DFT results

When subsurface interstitial H under the ferromagnetic Co(0001) surface (most favorable subsurface site in the 2.15–4.3 Å depth range for the most weakly adsorbed atom at a coverage of 10.5 H atoms per nm² (5 per supercell), the rest left on the surface) is calculated with RPBE on rescaled rev-vdW-DF2 geometries (remark: the same calculation in rev-vdW-DF2 missed its lab check on pure metals), the energy relative to H on the surface is 0.57 eV.